Simulation summary

Q: What does r2SCAN meta-GGA give for Mg2WO5 [Cmcm] (temperature: 300, carriers: holes, doping: 19)?
A: The ratio of the best axis's peak power factor with holes at 300 K by AMSET to the worst axis's at that doping is 7.4, the peak figure of merit with holes at 300 K for an assumed lattice is 0.15, the holes' deformation potential is 1.3 eV, the electronic permittivity, as AMSET was given it is 3.9 and the polar phonon's effective energy is 63 meV.

Task: estimate the r2SCAN meta-GGA result for Rb4Au3Br [Im-3m] (temperature: 300, carriers: holes, doping: 19).
Answer: ratio of the best axis's peak power factor with holes at 300 K by AMSET to the worst axis's at that doping 1.0, peak figure of merit with holes at 300 K for an assumed lattice 0.09, holes' deformation potential 1.0 eV, electronic permittivity, as AMSET was given it 4.5 and static permittivity, as AMSET was given it 8.2

Q: What does r2SCAN meta-GGA give for RuInGa2 [P21/c] (temperature: 300, carriers: holes, doping: 19)?
A: The ratio of the best axis's peak power factor with holes at 300 K by AMSET to the worst axis's at that doping is 2.3, the peak figure of merit with holes at 300 K for an assumed lattice is 0.53, the holes' deformation potential is 1.6 eV and the electronic permittivity, as AMSET was given it is 19.1.